Calculated properties

rev-vdW-DF2 gives CH3O adsorbed on Ir(211) precovered with 1.6 (EtCp) per nm² (1.82 nm² cell) a minimum adsorbate–surface O–Ir distance of 2.11 Å, a C–H bond length in the adsorbate of 1.10 Å and a C–O bond length in the adsorbate of 1.44 Å.